Simulation summary

[EAM (force field)] TiCo6Al5 (Cmmm), (010) surface, 6.0 Å film: surface energy per unit area = 1.33 J/m²
[r2SCAN] Ca2LaAu2 intermetallic, (101) film, ≈8-Å-thick layer with the outermost Ca substituted by Mg, indices in the ordered crystal's lattice basis: work function φ = 3.07 eV
[r2SCAN] K4CdBr6 (R-3c), neutral Cd vacancy, 44-atom cell, from the pure elements: formation energy E_f = 5.35 eV
[PBEsol+DMFT] TiCuSb (titanium copper antimonide) (I4/mmm), (001) surface plane, 13.4 Å thick layer: highest long-lived on-site d-electron moment in the paramagnetic (PM) phase = 0.432 Bohr magnetons, largest unscreened (instantaneous) d-shell local moment = 1.709 Bohr magnetons, mass enhancement factor = 1.326
[HSE06] BaCaCuBiO5 (P4mm), La atom occupying a Ca lattice site (La_Ca), site fraction 1/4 (remark: doubtful: the cells may be in different spin or electronic states, so their differences needn't come from the stated change): density of states within about 0.4 eV of the Fermi energy = 0.049 states/eV per atom, spin polarisation in the vicinity of the Fermi level = 63.10 %
[HSE06] Fr2RbNbTe4 (francium rubidium niobium telluride) (I-42m), (100) surface plane, 9.2 Å thick layer (remark: doubtful: the cells may differ in a second way, such as a distortion that only some of them made, so their differences needn't come from the stated change): average nearest-neighbour interatomic distance = 3.059 Å, z_max − z_min of the slab's atomic positions = 7.985 Å
[PBEsol] CoPd intermetallic (P-3m1), (10-10) surface plane, 9.1 Å thick layer: surface energy per unit area = 2.01 J/m²
[HSE06] Ru2PdNiSiGe3 (Cm): cell volume per atom = 14.3 Å3/atom